Simulation summary

r2SCAN meta-GGA predicts that orthorhombic rhodium boride Rh3B2 (Pmn21, no. 31) (no spin) has an average volume per atom of 11.3 A^3/atom.
r²SCAN+rVV10 gives monoclinic MoSbO5 (Cc, no. 9) an average volume per atom of 12.4 A^3/atom.